DFT results

DFT-PBEsol run on CaSrHf2O6 (space group Pmm2) (remark: doubtful) finished: hole effective mass m_h* harmonically averaged over directions = 1.716 m_0
RPBE run on Cd4SSe3 (space group Cm), +2% uniaxial strain along [010] finished: hole effective mass m_h* harmonically averaged over directions = 0.262 m_0, elastic strain energy = 1.505 meV atom⁻¹, axial stress under uniaxial loading (tensile positive) = 0.817 GPa
DFT (LDA) run on PbSe, nanosheet, in-plane uniaxial ε = +1%, ⊥ shortest lattice translation, other dimensions kept constant (remark: doubtful) finished: hole effective mass m_h* harmonically averaged over directions = 0.117 m_0
DFT-PBE run on trigonal Cs3Sb2Cl9 (space group P321) finished: hole effective mass m_h* harmonically averaged over directions = 0.983 m_0
LAK run on SiC (space group P-6m2), under uniaxial strain of +2% in the [1-100] direction (remark: doubtful) finished: hole effective mass m_h* harmonically averaged over directions = 0.804 m_0 [experiment: unstrained SiC (phase not stated): hole mass = 1 m_e]
DFT-PBE run on ordered CdSe0.25Te0.75 (space group P3m1) finished: hole effective mass m_h* harmonically averaged over directions = 0.122 m_0
DFT-PBE run on ordered Mg0.5Zn0.5O (space group R-3m), under uniaxial strain of -1.2% in the [0001] direction (remark: doubtful) finished: hole effective mass m_h* harmonically averaged over directions = 1.116 m_0
DFT-PBE run on Hf2ZrSiSe8 (space group Cm) finished: hole effective mass m_h* harmonically averaged over directions = 1.474 m_0
DFT (LDA) run on GeSiO4 (space group P2), -1.5% uniaxial strain along [001] (remark: doubtful) finished: hole effective mass m_h* harmonically averaged over directions = 4.557 m_0
GLLB-SC run on open-framework Si (Si24) (space group Cmcm), P = 6 GPa finished: hole effective mass m_h* harmonically averaged over directions = 0.316 m_0 [experiment: Si (phase not stated) at ambient pressure: hole mass = 0.16 m_e (smallest effective mass)]
r2SCAN+rVV10 run on WSe2, nanosheet, -0.5% in-plane biaxial strain finished: hole effective mass m_h* harmonically averaged over directions = 0.425 m_0, elastic strain energy = 0.837 meV atom⁻¹, mean normal membrane stress (tension positive) = -0.808 N/m
DFT-PBE run on CsLiTa2O6 (space group Pmm2) (remark: doubtful) finished: hole effective mass m_h* harmonically averaged over directions = 1.481 m_0
DFT-PBEsol run on K2S2O4ClF (space group Pm), [100] axis strained by -3%, remaining dimensions unchanged (remark: doubtful) finished: hole effective mass m_h* harmonically averaged over directions = 0.535 m_0
optB88-vdW run on GeBi2Te4 (space group R-3m) finished: hole effective mass m_h* harmonically averaged over directions = 0.124 m_0
PBE+D3(BJ) run on AlB2N3 (space group Imm2), +2.25% [010]/[001] shear strain finished: hole effective mass m_h* harmonically averaged over directions = 0.757 m_0
PBEsol+D3(BJ) run on Na2ZnS2 (space group Ibam) finished: hole effective mass m_h* harmonically averaged over directions = 0.703 m_0